DFT results

Compound & Symmetry & System & Functional & Remark & Result & experiment \\
\hline
NbTi$_{3}$O$_{8}$ & P2/m & - & optB86b-vdW & doubtful & electronic density of states near the Fermi level (within about 0.4 eV) 0.322 states/eV per atom & - \\
WMo$_{2}$VS$_{8}$ & Pmm2 & - & GFN1-xTB (tight binding) & - & electronic density of states near the Fermi level (within about 0.4 eV) 0.440 states/eV per atom & - \\
ZrTa2C3 & P-3m1 & - & WC+SOC & - & electronic density of states near the Fermi level (within about 0.4 eV) 0.298 states/eV per atom & - \\
NiMnSb & I$\bar{4}$m2 & in the AuMnSb lattice & PBE & - & electronic density of states near the Fermi level (within about 0.4 eV) 0.644 states/eV per atom; highest spin magnetic moment among all atomic sites 4.103 μ_B & unstrained NiMnSb (half-Heusler, F-43m): ordered moment = 3.85 μB (for Mn, spin moment only, XMCD sum rules) \\